According to r2SCAN, interstitial Zn in Nb3SiC (Cmcm) (remark: with one C atom pushed out of its site) has an intercalation voltage for one added Zn atom of -2.61 V and a ΔV_rel(Zn_i) of 18.9 Å^3.

At the r2SCAN+U level, Ca2V3O8 (C2/m) (remark: the magnetic order is undecided) shows a highest magnetic moment on any atom of 0.81 μ_B, a net magnetization of 0.22 T and a min(E_non-FM) − EFM of 0.0 meV per magnetic atom.

At the r2SCAN+rVV10 level, the (100) surface of TiSiO4 (F-43m) (remark: from the mean of two faces 0.4 eV apart) shows an E_vac − E_CBM (semilocal DFT) of 3.36 eV and a semi-local DFT ionization potential (IP) of 7.95 eV.

At the r2SCAN level, a (10-11)-oriented rhombohedral MgNi6Si4 surface (R-3m) (spin-restricted) shows a work function of 4.17 eV.

At the r2SCAN+rVV10 level, orthorhombic Sr3Ir (Cmcm) shows a D_calc of 5.28 g/cm^3, an E_hull (compound itself excluded from the hull) of 39 meV atom⁻¹, a crystal binding energy relative to isolated atoms of 3.50 eV per atom and an electronic DOS g(EF) of 0.58 per eV per atom.

At the r2SCAN+rVV10 level, orthorhombic PbTi2O6 (Pbcn) shows a D_calc of 6.60 g/cm^3, an E_hull (compound itself excluded from the hull) of 5 meV atom⁻¹ and a crystal binding energy relative to isolated atoms of 5.93 eV per atom.

At the HSE06 level, PbMgF4 (Cmc21) shows a computed band-gap energy of 6.38 eV.

At the derived from a search for surface states (r2SCAN) level, triclinic Sr3Ge2B6O16 (P-1) shows a bulk bandgap retention at the surface with a semilocal functional of 91 %.

According to r2SCAN, tetragonal Hf4NbN4 (I4/m) has a magnetization M of 0.00 μ_B/atom.

According to r2SCAN, the (105) surface of Fe2Co2Al (I4/mmm) has an E_surf of 2.84 J m-2.

According to r2SCAN, a (1 1 3)-oriented tetragonal Ni5GeSi surface (P4/mmm) (spin-restricted) has an E_surf of 1.92 J m-2.

According to r2SCAN, orthorhombic Y3Fe2Ge7 (Cmmm) has a magnetization M of 0.00 μ_B/atom.

According to r2SCAN+rVV10, triclinic IrOsSb4C6O6F26 (P1) (remark: the magnetic order is undecided) has a magnetization M of 0.02 μ_B/atom.

According to r2SCAN, hexagonal Zr2IrAl3 (P6_3/mmc) has a magnetization M of 0.24 μ_B/atom.

At the DD-r2SCANH with spin-orbit coupling level, orthorhombic K2AgVS4 (Fddd) shows an energy by which the lowest direct gap exceeds the band gap with the DD-r2SCANH functional of 0.07 eV.

At the RPBE level, a (01-15)-oriented rhombohedral CdSn2As2 surface (R-3m) shows a work function of 4.06 eV.